{"formula": "ordered FeCo₂Si₁.₅Ge₀.₅", "sg": "Pmm2, #25", "case": "uniaxial strain ε = -1% along [001]", "xc": "GGA-PBEsol", "density of electronic states g(E) within roughly 0.2 eV on either side of the Fermi level [states/eV per atom]": 0.760, "spin polarization around the Fermi energy [%]": -28.31, "maximum spin magnetic moment on a single atom [μ_B]": 1.963, "E_strained − E_unstrained [meV atom⁻¹]": 1.234, "uniaxial stress σ (positive in tension) [GPa]": -2.974}
{"formula": "Sc₂LuLa₃O₉", "sg": "P3m1, #156", "case": "-2% (0001) biaxial strain", "xc": "GGA-PBEsol", "E_strained − E_unstrained [meV atom⁻¹]": 9.144, "average of the two in-plane principal stresses (tension taken as positive) [GPa]": -5.308}
{"formula": "HfGe₇N₈O₄", "sg": "Imm2, #44", "xc": "HSE", "calculated E_gap [eV]": 1.18}
{"formula": "Al₃Fe₂Mn", "sg": "Cmmm, #65", "xc": "WC", "volume [Å³/atom]": 12.0}